Computed values

| Compound | Space group | System | Method | Magnetization M [Bohr magnetons per atom] |
|---|---|---|---|---|
| monoclinic PdNi₂ | C2/c | - | PBEsol | 0.58 |
| triclinic Ba₂Mn₂VF₁₂ | P1̄ | - | PBE+U | 0.65 |
| Mg7Mn | Fm-3m | on the lattice of Mg7Ti | r²SCAN+rVV10 | 0.53 |
| HfVSe₂Te₂ | - | freestanding sheet | PBE | 0.23 |